First-principles data

When the (110) surface of L10 MnGa [P4/mmm] (7.7 Å film) is calculated with DFT-PBE (remark: doubtful), the magnetic moment is 1.3 Bohr magnetons per atom.
When CeAlSi [I4₁md, No. 109] is calculated with DFT-PBEsol, the magnetic moment is 0.3 Bohr magnetons per atom.
We ran DFT-PBE on the (110) surface of Fe3Si [Fm-3m] (5.9 Å film) and found that its magnetic moment is 1.6 Bohr magnetons per atom.
When Ni [Fm-3m] is calculated with DFT (LDA), the magnetic moment is 0.7 Bohr magnetons per atom. When it is measured, the saturation moment per atom is 0.6 μB (bulk).
When Fe₂CoNi [P4/mmm, No. 123] is calculated with DFT-PBE, the magnetic moment is 2.1 Bohr magnetons per atom.
When the (1 1 0) face of FeCo₂Pt₃ [P4/mmm, No. 123] (thickness t = 5.6 Å) is calculated with DFT-PBEsol, the magnetic moment is 1.4 Bohr magnetons per atom.
We ran WC on the (100) surface of TiNbO4 [I-4m2] (3.9 Å film) and found that its magnetic moment is 0.0 Bohr magnetons per atom.
When a (110) surface slab of Fe (thickness ~10 Å, Co replacing the outermost Fe atoms) is calculated with DFT-PBEsol, the magnetic moment is 2.2 Bohr magnetons per atom.
We ran rev-vdW-DF2 on CeTe₃ [Cmcm, No. 63] (remark: doubtful) and found that its magnetic moment is 0.2 Bohr magnetons per atom.
We ran DFT-PBE on a (112̄0) surface slab of PtCu (film thickness ~10 Å, {110}-oriented with respect to the parent cubic axes, Ni in place of the outermost Cu) and found that its magnetic moment is 0.2 Bohr magnetons per atom.
We ran DFT-PBEsol on the (1 1 0) face of tetrataenite (NiFe) (thickness t = 8.8 Å) and found that its magnetic moment is 1.7 Bohr magnetons per atom.
When the (112̄0) face of L11 NiCu [R3̄m, No. 166] (thickness t = 7.5 Å) is calculated with DFT-PBEsol, the magnetic moment is 0.2 Bohr magnetons per atom.